compound; symmetry; functional; result
FeSi-type RuSi; P213; Boltzmann equation in the hybrid HSE06; "relative coherence contribution to the lattice thermal conductivity at 300 K (BTE, HSE06) 0.49 %; highest-to-lowest directional ratio of lattice thermal conductivity κ_l at 300 K obtained by solving the BTE with HSE06 1.00; LTC in the most thermally resistive direction at 300 K from the phonon Boltzmann equation at the HSE06 level 19.62 W/mK; HSE06 mean relative line width of the phonon modes at 300 K from the Peierls-Boltzmann equation 0.54 %; orientation-averaged phonon thermal conductivity at 300 K calculated with the HSE06 hybrid functional 19.62 W/mK"
rhombohedral Lu₂(CN₂)₃; #167; Boltzmann equation in the hybrid HSE06; "relative coherence contribution to the lattice thermal conductivity at 300 K (BTE, HSE06) 7.72 %; highest-to-lowest directional ratio of lattice thermal conductivity κ_l at 300 K obtained by solving the BTE with HSE06 1.65; LTC in the most thermally resistive direction at 300 K from the phonon Boltzmann equation at the HSE06 level 3.34 W/mK; HSE06 mean relative line width of the phonon modes at 300 K from the Peierls-Boltzmann equation 2.41 %; direction-averaged lattice thermal conductivity κ_lat at 300 K from the HSE06 phonon BTE 4.07 W/mK; isotropically averaged κ_ph for 20 nm grains at 300 K at the HSE06 level 1.97 W/mK"
chalcopyrite BeSiAs₂; -; Boltzmann equation in the hybrid HSE06; "relative coherence contribution to the lattice thermal conductivity at 300 K (BTE, HSE06) 0.37 %; lattice thermal conductivity anisotropy κ_max/κ_min at 300 K (HSE06) 1.02; κ_L along the lowest-κ_L direction (HSE06, 300 K) 137.28 W/mK; average frequency-normalised phonon broadening at 300 K at the HSE06 level 0.2 %; direction-averaged lattice thermal conductivity κ_lat at 300 K from the HSE06 phonon BTE 138.33 W/mK"
Ta3N5; Cmcm; Boltzmann equation in the hybrid HSE06; "relative coherence contribution to the lattice thermal conductivity at 300 K (BTE, HSE06) 2.78 %; highest-to-lowest directional ratio of lattice thermal conductivity κ_l at 300 K obtained by solving the BTE with HSE06 1.53; LTC in the most thermally resistive direction at 300 K from the phonon Boltzmann equation at the HSE06 level 11.68 W/mK; HSE06 mean relative line width of the phonon modes at 300 K from the Peierls-Boltzmann equation 1.78 %; direction-averaged lattice thermal conductivity κ_lat at 300 K from the HSE06 phonon BTE 14.79 W/mK; isotropically averaged κ_ph for 20 nm grains at 300 K at the HSE06 level 4.8 W/mK"